First-principles data

amorphous SiO2 film surface with an areal OH density of 4.1/nm², reaction [C2F3O2]* + Ru(tmm)(CO)3 → [C2F3O2]Ru(tmm)(CO)2* + CO (Ru(tmm)(CO)3 = tricarbonyl(trimethylenemethane)ruthenium) at a full inhibitor layer of CF3COOH (bound by CF3COOH + OH* → C2O2F3* + H2O; 3.4 per nm²), less one molecule per cell,, 1.45 nm² of surface per supercell by optB88-vdW//r2SCAN+rVV10 (remark: not checked against measurements; an unconfirmed saddle; one patch of a glass that a learned potential made; the slab has a lower form) => transition-state energy referenced to the reactants at infinite separation 0.90 eV, activation energy from the adsorbed state 1.71 eV